Computed values

| compound | case | theory | remark | result |
|---|---|---|---|---|
| amorphous gallium zinc oxide with an atomic Ga:Zn ratio of 5:1 | O atom (bonded to 3 Ga; 3.56 Å from the defect) at an O vacancy holding two H (charge +2; as one H on metal and a hydroxyl; the missing O was bonded to 3 Ga; nearest metals Ga at 1.8 Å, Ga at 1.8 Å, Ga at 2.5 Å, Ga at 3.3 Å and Ga at 3.4 Å) | LAK on r²SCAN geometries | such values missed their lab check; a learned potential made the glass | quadrupole coupling C_Q of ¹⁷O 4.09 MHz |
| amorphous In-Ga-Zn oxide (In:Ga:Zn = 2:1:3) | O atom (bonded to 2 In and 2 Zn; 2.17 Å from the defect) at an O vacancy holding two H (charge +2; as one H on metal and a hydroxyl; the missing O was bonded to 4 In; nearest metals In at 2.2 Å, In at 2.2 Å, In at 2.5 Å, Zn at 3.0 Å and In at 3.1 Å) | LAK on r²SCAN geometries | such values missed their lab check; a learned potential made the glass; includes a lasting rearrangement of the glass | quadrupole coupling C_Q of ¹⁷O -2.21 MHz |
| amorphous indium gallium zinc oxide with an atomic ratio of In:Ga:Zn = 10:1:1 | O atom (bonded to 4 In; 3.78 Å from the defect) at two interstitial H from a split H2 (charge 0; as one H on metal and a hydroxyl; the metals nearest to either H are In at 1.9 Å, In at 2.0 Å, In at 2.5 Å, In at 2.6 Å and In at 2.7 Å) | HSE06 on r²SCAN geometries | such values missed their lab check; a learned potential made the glass | quadrupole coupling C_Q of ¹⁷O 2.57 MHz |
| amorphous InGaZnO4 (cooled at 270 K/ps) | O atom (bonded to 1 In and 2 Ga; 3.73 Å from the defect) at an O vacancy (charge +2; the missing O was bonded to 1 In and 2 Ga; nearest metals Ga at 2.0 Å, In at 2.1 Å, In at 2.8 Å, Ga at 3.0 Å and Ga at 3.1 Å) | DFT-r2SCAN | such values missed their lab check; a learned potential made the glass | quadrupole coupling C_Q of ¹⁷O 6.35 MHz; field-gradient asymmetry η 0.52 |
| amorphous gallium zinc oxide with an atomic Ga:Zn ratio of 1:1 | O atom (bonded to 1 Ga and 3 Zn; 3.63 Å from the defect) at interstitial H (charge -1; as H on metal; nearest metals Zn at 1.7 Å, Ga at 1.8 Å, Zn at 2.6 Å, Ga at 2.7 Å and Zn at 2.7 Å) | LAK on r²SCAN geometries | such values missed their lab check; a learned potential made the glass; usually not the lowest form at this charge | quadrupole coupling C_Q of ¹⁷O -3.55 MHz |
| amorphous indium gallium zinc oxide with an atomic ratio of In:Ga:Zn = 1:1:4 | O atom (bonded to 1 In and 3 Zn; 3.49 Å from the defect) at interstitial H (charge -1; as a hydroxyl; nearest metals Zn at 2.3 Å, Zn at 2.5 Å, Zn at 2.5 Å, Zn at 2.6 Å and Ga at 2.9 Å) | HSE06 on r²SCAN geometries | such values missed their lab check; a learned potential made the glass; it may ionize in a larger cell; metals trap two of the electrons, and in HSE06 such forms are almost never as stable as charge +1; includes a lasting rearrangement of the glass | quadrupole coupling C_Q of ¹⁷O 2.05 MHz |
| amorphous indium gallium oxide with an atomic In:Ga ratio of 2:1 | O atom (bonded to 3 In and 1 Ga; 2.43 Å from the defect) at an O vacancy holding one H (charge -1; as H on metal; the missing O was bonded to 2 In and 1 Ga; nearest metals Ga at 1.9 Å, In at 2.2 Å, In at 2.3 Å, In at 3.0 Å and In at 3.6 Å) | LAK on r²SCAN geometries | such values missed their lab check; a learned potential made the glass; it may ionize in a larger cell; metals trap two of the electrons, and in HSE06 such forms are almost never as stable as charge +1; includes a lasting rearrangement of the glass | quadrupole coupling C_Q of ¹⁷O -1.77 MHz |
| amorphous indium gallium zinc oxide with an atomic ratio of In:Ga:Zn = 3:1:2 | O atom (bonded to 3 In and 1 Zn; 3.83 Å from the defect) at an O vacancy holding one H (charge -1; as H on metal; the missing O was bonded to 1 In and 2 Zn; nearest metals Zn at 1.8 Å, Zn at 2.0 Å, In at 2.1 Å, In at 3.3 Å and Ga at 3.4 Å) | LAK on r²SCAN geometries | such values missed their lab check; a learned potential made the glass; it may ionize in a larger cell; metals trap two of the electrons, and in HSE06 such forms are almost never as stable as charge +1 | quadrupole coupling C_Q of ¹⁷O -2.43 MHz |
| amorphous indium gallium zinc oxide with an atomic ratio of In:Ga:Zn = 3:1:1 | O atom (bonded to 3 In; 2.95 Å from the defect) at an O vacancy (charge 0; the missing O was bonded to 3 In; nearest metals In at 1.7 Å, In at 1.9 Å, In at 2.0 Å, In at 3.6 Å and Zn at 3.7 Å) | DFT-r2SCAN | such values missed their lab check; a learned potential made the glass | quadrupole coupling C_Q of ¹⁷O 3.50 MHz; field-gradient asymmetry η 0.34 |
| amorphous indium gallium zinc oxide with an atomic ratio of In:Ga:Zn = 4:1:1 | O atom (bonded to 4 In; 3.19 Å from the defect) at interstitial H (charge +1; as a hydroxyl; nearest metals In at 2.7 Å, Zn at 2.7 Å, Zn at 2.8 Å, In at 2.8 Å and In at 2.9 Å) | LAK on r²SCAN geometries | such values missed their lab check; a learned potential made the glass | quadrupole coupling C_Q of ¹⁷O -2.85 MHz |
| amorphous In-Ga-Zn oxide (In:Ga:Zn = 4:2:3) | O atom (bonded to 1 In, 1 Ga and 1 Zn; 3.92 Å from the defect) at an O vacancy holding two H (charge 0; as two H on metals; the missing O was bonded to 1 In, 1 Ga and 2 Zn; nearest metals Ga at 1.6 Å, Zn at 1.9 Å, In at 2.5 Å, Zn at 2.7 Å and Zn at 3.4 Å) | LAK on r²SCAN geometries | such values missed their lab check; a learned potential made the glass | quadrupole coupling C_Q of ¹⁷O -4.26 MHz |
| amorphous indium gallium zinc oxide with an atomic ratio of In:Ga:Zn = 2:3:1 | O atom (bonded to 1 In and 3 Ga; 3.08 Å from the defect) at an O vacancy (charge 0; the missing O was bonded to 2 In and 1 Ga; nearest metals Ga at 1.5 Å, In at 2.4 Å, In at 2.5 Å, Zn at 2.9 Å and Ga at 2.9 Å) | DFT-r2SCAN | such values missed their lab check; a learned potential made the glass | quadrupole coupling C_Q of ¹⁷O -2.38 MHz; field-gradient asymmetry η 0.82 |
| amorphous indium gallium zinc oxide with an atomic ratio of In:Ga:Zn = 5:1:3 | O atom (neighbours Zn at 1.90 Å (which has 4 O), Zn at 2.01 Å (4 O), Zn at 2.03 Å (4 O), In at 2.29 Å (5 O); 3.36 Å from the defect) at an O vacancy (charge +2; the missing O was bonded to 2 In and 2 Zn; nearest metals In at 2.1 Å, Zn at 2.4 Å, In at 2.6 Å, Zn at 2.8 Å and Zn at 2.8 Å) | HSE06 on r²SCAN geometries | such values missed their lab check; a learned potential made the glass; includes a lasting rearrangement of the glass | quadrupole coupling C_Q of ¹⁷O 4.51 MHz; field-gradient asymmetry η 0.64 |
| amorphous In-Ga-Zn oxide (In:Ga:Zn = 1:1:2) | O atom (bonded to 1 In, 2 Ga and 1 Zn at 1.90 to 2.41 Å), defect-free, quenched sample 8 | r²SCAN with semicore states | such values missed their lab check; a learned potential made the glass | quadrupole coupling C_Q of ¹⁷O 2.22 MHz |
| amorphous indium zinc oxide with an atomic In:Zn ratio of 5:1 | O atom (bonded to 4 In at 2.08 to 2.61 Å), defect-free, melt-quenched sample 4 | LAK on r²SCAN geometries | such values missed their lab check; a learned potential made the glass | quadrupole coupling C_Q of ¹⁷O 3.37 MHz |
| amorphous indium zinc oxide with an atomic In:Zn ratio of 1:3 | O atom (bonded to 3 In; to 4 In without the defect; 2.80 Å from the defect) at an O vacancy holding one H (charge +1; as H on metal; the missing O was bonded to 2 In and 2 Zn; nearest metals Zn at 1.9 Å, Zn at 2.2 Å, In at 2.4 Å, In at 2.4 Å and Zn at 3.1 Å) | DFT-r2SCAN | such values missed their lab check; a learned potential made the glass | quadrupole coupling C_Q of ¹⁷O 4.34 MHz; field-gradient asymmetry η 0.34 |
| amorphous indium zinc oxide with an atomic In:Zn ratio of 2:1 | O atom (bonded to 2 In and 2 Zn; 2.89 Å from the defect) at an O vacancy holding one H (charge -1; as H on metal; the missing O was bonded to 2 In and 1 Zn; nearest metals In at 1.4 Å, In at 2.0 Å, Zn at 3.1 Å, Zn at 3.2 Å and In at 3.7 Å) | HSE06 on r²SCAN geometries | such values missed their lab check; a learned potential made the glass; metals trap two of the electrons, and in HSE06 such forms are almost never as stable as charge +1; includes a lasting rearrangement of the glass | quadrupole coupling C_Q of ¹⁷O 2.48 MHz |
| amorphous form of Ga2O3 | O atom (bonded to 3 Ga; 2.92 Å from the defect) at an O vacancy with one H 2.9 Å away (charge -1; as H on metal; the missing O was bonded to 3 Ga; the metals nearest to the vacant site are Ga at 1.3 Å, Ga at 1.6 Å, Ga at 2.6 Å, Ga at 3.5 Å and Ga at 3.5 Å) | HSE06 on r²SCAN geometries | such values missed their lab check; a learned potential made the glass; metals trap two of the electrons | quadrupole coupling C_Q of ¹⁷O 6.69 MHz |
| amorphous In-Ga-Zn oxide (In:Ga:Zn = 2:1:2) | O atom (bonded to 2 In and 1 Zn; 3.10 Å from the defect) at an O vacancy (charge +2; the missing O was bonded to 1 In, 1 Ga and 1 Zn; nearest metals Zn at 2.7 Å, Zn at 2.7 Å, Ga at 2.8 Å, In at 3.1 Å and Ga at 3.6 Å) | DFT-r2SCAN | such values missed their lab check; a learned potential made the glass; includes a lasting rearrangement of the glass | quadrupole coupling C_Q of ¹⁷O 4.60 MHz; field-gradient asymmetry η 0.08 |
| amorphous gallium zinc oxide with an atomic Ga:Zn ratio of 2:1 | O atom (bonded to 3 Ga; 3.93 Å from the defect) at an O vacancy (charge +2; the missing O was bonded to 2 Ga and 1 Zn; nearest metals Zn at 1.9 Å, Ga at 1.9 Å, Ga at 3.0 Å, Zn at 3.3 Å and Ga at 3.5 Å) | DFT-r2SCAN | such values missed their lab check; a learned potential made the glass | quadrupole coupling C_Q of ¹⁷O 5.06 MHz; field-gradient asymmetry η 0.57 |
| amorphous indium gallium oxide with an atomic In:Ga ratio of 1:5 | O atom (bonded to 3 Ga at 1.86 to 1.88 Å) (the 3rd highest in coupling of 3 such), defect-free, melt-quenched sample 4 | LAK on r²SCAN geometries | such values missed their lab check; a learned potential made the glass | quadrupole coupling C_Q of ¹⁷O 5.04 MHz |
| amorphous In-Zn oxide (In:Zn = 1:1) | O atom (bonded to 2 In and 2 Zn at 1.97 to 2.27 Å), defect-free, quenched sample 5 | LAK on r²SCAN geometries | such values missed their lab check; a learned potential made the glass | quadrupole coupling C_Q of ¹⁷O 2.14 MHz |
| amorphous gallium zinc oxide with an atomic Ga:Zn ratio of 1:5 | O atom (bonded to 1 Ga and 2 Zn; 2.91 Å from the defect) at an O vacancy holding one H (charge +1; as H on metal; the missing O was bonded to 1 Ga and 2 Zn; nearest metals Ga at 1.8 Å, Zn at 1.9 Å, Zn at 2.4 Å, Zn at 3.3 Å and Zn at 3.6 Å) | LAK on r²SCAN geometries | such values missed their lab check; a learned potential made the glass | quadrupole coupling C_Q of ¹⁷O 4.51 MHz |
| amorphous In-Ga-Zn oxide (In:Ga:Zn = 1:4:1) | O atom (bonded to 1 In, 2 Ga and 1 Zn at 1.93 to 2.27 Å), defect-free, quenched sample 4 | LAK on r²SCAN geometries | such values missed their lab check; a learned potential made the glass | quadrupole coupling C_Q of ¹⁷O 2.31 MHz |